Simulation summary

crystal	symmetry	theory	theoretical band gap [eV]
Bi15O48Sc16W	R3, No. 146	HSE06	1.9